{"compound": "LiFeF₆ (lithium iron fluoride)", "space_group": "R3̄", "method": "PET-OMat-S (machine-learned potential)", "bulk elastic modulus [GPa]": 8}
{"compound": "ordered Cr₂Al₀.₅Ga₀.₅", "space_group": "P4/nmm", "method": "DFT-PBEsol", "bulk elastic modulus [GPa]": 206}